First-principles data

Crystal & Space group & Theory & Result \\
\hline
LiBa2PuO6 & Fm-3m & r2SCAN+U & net magnetization 0.00 μB/atom \\
ZnMnZrS4 & Imma & hybrid DFT (HSE06) & calculated Eg^dir 0.40 eV \\